Simulation summary

monoclinic ZrO₂ (P2₁/c, no. 14), interstitial tantalum diffusion, path: the lowest for long-range travel along one line, charge +2 / GGA-PBEsol (remark: a rival form or path lies close; not checked against measurements) / migration volume ΔV_m = ∂E_m/∂P: -0.5 Å³
zinc-blende InP (F-43m), Al migration by the interstitial mechanism, path: the lowest for long-range travel, charge +1 / HSE (remark: a rival form or path lies close; the same calculation in r2SCAN missed its lab check) / migration volume ΔV_m = ∂E_m/∂P: -4.9 Å³ / rate of change of the diffusion barrier with equibiaxial tensile strain in the (001) plane: 20 meV/% / lowest (signed) strain coefficient of the migration energy among orientations, under uniaxial tension along [110]: -24 meV/% / upper limit over orientations of the slope of hopping barrier versus tensile strain, uniaxial loading along [110]: 43 meV/%
cubic AlAs, interstitial gold diffusion, path: the lowest for long-range travel, charge +1 / r²SCAN (remark: a rival form or path lies close; not checked against measurements) / migration volume ΔV_m = ∂E_m/∂P: -3.4 Å³ / rate of change of the diffusion barrier with equibiaxial tensile strain in the (001) plane: 17 meV/% / lowest (signed) strain coefficient of the migration energy among orientations, under uniaxial tension along [110]: 5 meV/% / upper limit over orientations of the slope of hopping barrier versus tensile strain, uniaxial loading along [110]: 11 meV/%
orthorhombic Si₂N₂O (Cmc2₁, no. 36), interstitial antimony diffusion, path: the lowest for long-range travel along one line, charge -1 / HSE (remark: a rival form or path lies close; not checked against measurements) / migration volume ΔV_m = ∂E_m/∂P: 7.8 Å³ / rate of change of the diffusion barrier with equibiaxial tensile strain in the (001) plane: -119 meV/% / strain coefficient of the migration energy under uniaxial tension along [100]: 18 meV/%